First-principles data

At the PET-OMat-S (machine-learned potential) level, rhombohedral Fe1 Pd3 Zr2 (R-3m) shows an atomic volume of 16.9 Å^3/atom.